Calculated properties

In vacancy near the interface of Al₂O₃ on an In-terminated InP(001) surface, interface 1, upper (001) surface of InP, cation-terminated, adjoining Al₂O₃: site 0.2 Å within InP, bonded to 3 O + 2 P / HISS (remark: one site in one model; a metastable level in HSE06; the defect moves or rebonds away from this site; includes a wider rearrangement of the stack; the same calculation in HSE06 missed its lab check) / (+2/+1) charge transition level above the VBM of InP 0.19 eV